| crystal | symmetry | system | method | result |
|---|---|---|---|---|
| TaNbIr6 | P-6m2 | - | HSE | N(E) within ~0.2 eV of E<sub>F</sub> 0.243 states/eV per atom |
| CoZn<sub>6</sub>Pd intermetallic | P4/mmm, tetragonal | at 20 GPa | LDA | N(E) within ~0.2 eV of E<sub>F</sub> 0.456 states/eV per atom |
| Ti<sub>2</sub>NbAl<sub>5</sub> intermetallic | I4/mmm, tetragonal | - | optB88-vdW | N(E) within ~0.2 eV of E<sub>F</sub> 0.628 states/eV per atom |
| Cu6GaSb | Pmm2 | +6.75% shear strain between [001] and [100] | GGA-PBEsol | N(E) within ~0.2 eV of E<sub>F</sub> 0.270 states/eV per atom; E<sub>strain</sub> 9.839 meV per atom; shear stress 3.678 GPa |
| Au<sub>2</sub>Cu intermetallic | Cmcm, orthorhombic | - | r²SCAN | N(E) within ~0.2 eV of E<sub>F</sub> 0.260 states/eV per atom |
| Pt3Ni3GeSi2 | I-4m2 | - | GGA-PBEsol | N(E) within ~0.2 eV of E<sub>F</sub> 0.325 states/eV per atom |
| titanium ruthenium rhodium boride TiRuRhB | F-43m, cubic | - | LDA (VWN) | N(E) within ~0.2 eV of E<sub>F</sub> 0.129 states/eV per atom |
| orthorhombic Ti<sub>3</sub>Sn | - | ε<sub>biax</sub> = -3% in the (001) plane | LDA | N(E) within ~0.2 eV of E<sub>F</sub> 0.967 states/eV per atom |
| barium rhodium phosphide Ba<sub>4</sub>RhP | C2/m, monoclinic | under biaxial strain of +1.6% in the (001) plane, other dimensions fixed | GGA-PBEsol | N(E) within ~0.2 eV of E<sub>F</sub> 0.744 states/eV per atom; E<sub>strain</sub> 1.510 meV per atom; avg. in-plane stress (+ = tension) 0.382 GPa |
| Co<sub>4</sub>Pd<sub>3</sub>Ni<sub>3</sub> intermetallic | P3m1, trigonal | +1% [11-20] uniaxial strain | GGA-PBEsol | N(E) within ~0.2 eV of E<sub>F</sub> 1.151 states/eV per atom; spin polarisation of the electronic states near the Fermi level -68.05 %; maximum local spin moment 1.887 μB; E<sub>strain</sub> 0.959 meV per atom; uniaxial stress (tension positive) 2.405 GPa |
| CoNiGe2 | P21/m | - | TM | N(E) within ~0.2 eV of E<sub>F</sub> 0.531 states/eV per atom |
| MoCu3 | Pm-3n | - | mBEEF | N(E) within ~0.2 eV of E<sub>F</sub> 0.279 states/eV per atom; spin polarisation of the electronic states near the Fermi level 68.45 %; maximum local spin moment 2.250 μB |